Simulation summary

r2SCAN+rVV10 run on free-standing (-101) slab of monoclinic (P21/c) ZrO2 with 8 cation layers, in-plane lattice relaxed, with areas as cut, bare (remark: not checked against measurements) finished: mean bond length in cation layer 1 (counted from the surface, mean of both faces) = 2.046 Å, mean bond length in cation layer 2 (counted from the surface, mean of both faces) = 2.143 Å, mean bond length in cation layer 3 (counted from the surface, mean of both faces) = 2.163 Å, mean bond length in cation layer 4 (counted from the surface, mean of both faces) = 2.145 Å
r2SCAN+rVV10 run on a free-standing (011) film of 8 cation layers cut from polar orthorhombic (Pca21) HfO2, polar axis c, with 1 × (F⁻ added on the positive face and H⁺ added on the negative face) per 37 Å² cell (remark: not checked against measurements) finished: mean bond length in cation layer 1 (counted from the polarization's positive face) = 2.066 Å, mean bond length in cation layer 2 (counted from the polarization's positive face) = 2.126 Å, mean bond length in cation layer 3 (counted from the polarization's positive face) = 2.133 Å, mean bond length in cation layer 4 (counted from the polarization's positive face) = 2.131 Å, mean bond length in cation layer 5 (counted from the polarization's positive face) = 2.130 Å, mean bond length in cation layer 6 (counted from the polarization's positive face) = 2.129 Å
r2SCAN+rVV10 run on unsupported 4-cation-layer slab model of the rutile (P42/mnm) TiO2 (110) surface, 2×1 cell, with 1 × (O replaced by 2 F) on each face per 38 Å² cell (remark: not checked against measurements) finished: mean bond length in cation layer 1 (counted from the surface, mean of both faces) = 1.920 Å, mean bond length in cation layer 2 (counted from the surface, mean of both faces) = 1.947 Å
r2SCAN+rVV10 run on a free-standing (112) film of 8 cation layers cut from tetragonal (P42/nmc) Hf0.5Zr0.5O2, indexed on a 3.6 × 3.6 × 5.2 Å cell, Hf and Zr in alternate planes, with 2 × (O replaced by 2 F) on each face per 37 Å² cell (remark: not checked against measurements) finished: mean bond length in cation layer 1 (counted from the surface, mean of both faces) = 2.021 Å, mean bond length in cation layer 2 (counted from the surface, mean of both faces) = 2.134 Å, mean bond length in cation layer 3 (counted from the surface, mean of both faces) = 2.124 Å, mean bond length in cation layer 4 (counted from the surface, mean of both faces) = 2.130 Å